First-principles data

Bi migration along the Σ9 (221)[1-10] symmetrical tilt grain boundary in fcc Cu was studied in r2SCAN (remark: this method missed its lab check), where its migration energy of the Bi–vacancy pair on Cu sites along [1-10] equals 1.11 eV and its Bi interstitial/interstitialcy migration energy, [11-4] direction equals 0.71 eV.